trigonal BaFeAtO6 in P312 was studied in r²SCAN+U, where its nearest-neighbour At–O distance equals 2.00 Å, its nearest-neighbour Fe–O distance equals 2.03 Å and its nearest-neighbour Ba–O distance equals 2.71 Å. Within r²SCAN, tetragonal PdCu4Al5 intermetallic in P4/mmm is found to have a nearest-neighbour Cu–Al distance of 2.56 Å and a nearest-neighbour Pd–Al distance of 2.62 Å.